DFT results

At the r²SCAN+rVV10 shifted to the HSE06 gap level, Na2InPuBr8 (P2/m) shows a real part of the refractive index at 589 nm with the electric field 34° off the a axis of 1.80, a n (E ∥ b, λ = 589 nm) of 1.86 and a refractive index at 37° from [001] at a wavelength of 589 nm of 1.88. At the r²SCAN+rVV10 shifted to the HSE06 gap level, Rb2KAmCl6 (R-3m) shows an ordinary refractive index at 589 nm of 1.56 and a real part of the refractive index for E ∥ c at 589 nm of 1.55. At the r²SCAN shifted to the HSE06 gap + SOC level, KPb2Br5 (P21/c) shows a n (E ∥ b, λ = 589 nm) of 2.36, a real part of the refractive index at 589 nm with the electric field 44° off the a axis of 2.37 and a refractive index at 44° from [001] at a wavelength of 589 nm of 2.39. As measured, KPb2Br5 (P21/c) has a refractive index of 2.247 (monoclinic, at 630 nm, greatest principal value). According to r²SCAN shifted to the HSE06 gap, MgGe2Se3 (Immm) has a refractive index n along [100] at λ = 589 nm of 5.28, a n (E ∥ b, λ = 589 nm) of 5.29 and a real part of the refractive index for E ∥ c at 589 nm of 5.20. At the r²SCAN+rVV10 shifted to the HSE06 gap level, Ba3BiN (P63/mmc) shows an ordinary refractive index at 589 nm of 3.80 and a real part of the refractive index for E ∥ c at 589 nm of 3.86. At the r²SCAN shifted to the HSE06 gap level, Ga(SO4)F (P-1) shows a refractive index at 39° from [001] at a wavelength of 589 nm of 1.62, a RI at 589 nm (vibration direction 15° from b) of 1.63 and a real part of the refractive index at 589 nm with the electric field 34° off the a axis of 1.64. At the r²SCAN+U shifted to the HSE06 gap level, BaCoNb2O8 (P-1) shows a real part of the refractive index at 589 nm with the electric field 20° off the a axis of 2.12, a refractive index at 21° from [001] at a wavelength of 589 nm of 2.23 and a RI at 589 nm (vibration direction 31° from b) of 2.40. At the r²SCAN shifted to the HSE06 gap level, SrHAsO4·H2O (Pbca) shows a refractive index n along [100] at λ = 589 nm of 1.65, a n (E ∥ b, λ = 589 nm) of 1.66 and a real part of the refractive index for E ∥ c at 589 nm of 1.66. At the r²SCAN shifted to the HSE06 gap level, La4Rh4O11 (Pm) shows a n (E ∥ b, λ = 589 nm) of 2.23, a refractive index at 36° from [001] at a wavelength of 589 nm of 3.18 and a real part of the refractive index at 589 nm with the electric field 36° off the a axis of 3.31. According to r²SCAN+U+rVV10 shifted to the HSE06 gap, RbCrH2F6 (C2/c) has a real part of the refractive index at 589 nm with the electric field 5° off the a axis of 1.41, a refractive index n for 589 nm light polarised almost normal to the a–b plane of 1.46 and a n (E ∥ b, λ = 589 nm) of 1.46. According to r²SCAN+rVV10 shifted to the HSE06 gap, struvite-type KMgAsO4·6H2O has a refractive index n along [100] at λ = 589 nm of 1.53, a n (E ∥ b, λ = 589 nm) of 1.52 and a real part of the refractive index for E ∥ c at 589 nm of 1.51. At the r²SCAN shifted to the HSE06 gap level, RbIrPoO6 (P312) shows an ordinary refractive index at 589 nm of 1.99 and a real part of the refractive index for E ∥ c at 589 nm of 2.71. At the r²SCAN shifted to the HSE06 gap level, La6TeO12 (R-3) shows an ordinary refractive index at 589 nm of 2.00 and a real part of the refractive index for E ∥ c at 589 nm of 1.99. At the r²SCAN+U shifted to the HSE06 gap level, TlSrCeCl6 (P-31c) shows an ordinary refractive index at 589 nm of 1.64 and a real part of the refractive index for E ∥ c at 589 nm of 1.61. According to r²SCAN+rVV10 shifted to the HSE06 gap, Na2Tb2ZrSe6 (C2/m) has an index of refraction at 589 nm for light polarized perpendicular to the ab-plane of 2.57, a refractive index n along [100] at λ = 589 nm of 2.93 and a n (E ∥ b, λ = 589 nm) of 2.96. According to r²SCAN+rVV10 shifted to the HSE06 gap, C12H20Cl8N2Ni3O2 (P-1) has a RI at 589 nm (vibration direction 5° from b) of 1.68, a refractive index at 28° from [001] at a wavelength of 589 nm of 1.80 and a real part of the refractive index at 589 nm with the electric field 29° off the a axis of 1.82. At the r²SCAN shifted to the HSE06 gap level, CsVMoO6 (P3) shows an ordinary refractive index at 589 nm of 2.23 and a real part of the refractive index for E ∥ c at 589 nm of 1.87. At the r²SCAN shifted to the HSE06 gap level, La2MnZrS6 (P21/c) shows a real part of the refractive index at 589 nm with the electric field 23° off the a axis of 2.89, a refractive index at 57° from [001] at a wavelength of 589 nm of 2.94 and a n (E ∥ b, λ = 589 nm) of 3.03. According to r²SCAN+rVV10 shifted to the HSE06 gap, Rb2Sc2US6 (C2/m) has an index of refraction at 589 nm for light polarized perpendicular to the ab-plane of 2.07, a real part of the refractive index at 589 nm with the electric field 32° off the a axis of 2.30 and a RI at 589 nm (vibration direction 32° from b) of 2.32. At the r²SCAN+U shifted to the HSE06 gap level, Rb3CeY2O6 (C2/m) shows an index of refraction at 589 nm for light polarized perpendicular to the ab-plane of 1.82, a n (E ∥ b, λ = 589 nm) of 1.88 and a refractive index n along [100] at λ = 589 nm of 1.88. According to r²SCAN shifted to the HSE06 gap, LiUN2 (I41/amd) has an ordinary refractive index at 589 nm of 2.94 and a real part of the refractive index for E ∥ c at 589 nm of 2.85. At the r²SCAN+rVV10 shifted to the HSE06 gap level, C22H26N4O2S2 (P-1) shows a real part of the refractive index at 589 nm with the electric field 37° off the a axis of 1.62, a refractive index at 29° from [001] at a wavelength of 589 nm of 1.94 and a RI at 589 nm (vibration direction 27° from b) of 1.97. At the r²SCAN+rVV10 shifted to the HSE06 gap level, RbTlAl2Cl8 (R-3) shows an ordinary refractive index at 589 nm of 1.72 and a real part of the refractive index for E ∥ c at 589 nm of 1.71. At the r²SCAN shifted to the HSE06 gap level, Na5CuO2Te (P4/mmm) shows an ordinary refractive index at 589 nm of 1.96 and a real part of the refractive index for E ∥ c at 589 nm of 2.00. At the r²SCAN+rVV10 shifted to the HSE06 gap level, S (P3121) shows an ordinary refractive index at 589 nm of 2.19 and a real part of the refractive index for E ∥ c at 589 nm of 2.91. In the lab, S (amorphous) shows a refractive index of 1.998 (at 589 nm, 298 K). At the r²SCAN+rVV10 shifted to the HSE06 gap level, Gd(NO3)3 (P21/c) shows a n (E ∥ b, λ = 589 nm) of 1.68, a real part of the refractive index at 589 nm with the electric field 36° off the a axis of 1.69 and a refractive index at 39° from [001] at a wavelength of 589 nm of 1.81. At the r²SCAN+rVV10 shifted to the HSE06 gap level, CaAs (P-62m) shows an ordinary refractive index at 589 nm of 2.84 and a real part of the refractive index for E ∥ c at 589 nm of 5.12. At the r²SCAN+rVV10 shifted to the HSE06 gap level, C5H6ClN3 (P21/c) shows a n (E ∥ b, λ = 589 nm) of 1.68, a real part of the refractive index at 589 nm with the electric field 49° off the a axis of 1.90 and a refractive index at 35° from [001] at a wavelength of 589 nm of 2.08. At the r²SCAN shifted to the HSE06 gap level, Rb2RhF6 (P-3m1) shows an ordinary refractive index at 589 nm of 1.69 and a real part of the refractive index for E ∥ c at 589 nm of 1.62. According to r²SCAN+rVV10 shifted to the HSE06 gap, Ho4RuBr5 (P42/nnm) has an ordinary refractive index at 589 nm of 2.70 and a real part of the refractive index for E ∥ c at 589 nm of 2.62. According to r²SCAN shifted to the HSE06 gap, NdIrH6 (R-3m) has an ordinary refractive index at 589 nm of 2.58 and a real part of the refractive index for E ∥ c at 589 nm of 2.63. At the r²SCAN shifted to the HSE06 gap level, Ca3Ga2Ge4O14 (C2) shows a n (E ∥ b, λ = 589 nm) of 1.79, a refractive index n along [100] at λ = 589 nm of 1.79 and an index of refraction at 589 nm for light polarized perpendicular to the ab-plane of 1.83. Measurements on Ca3Ga2Ge4O14 (P321) find a refractive index of 1.7996 (at 589 nm, middle principal value).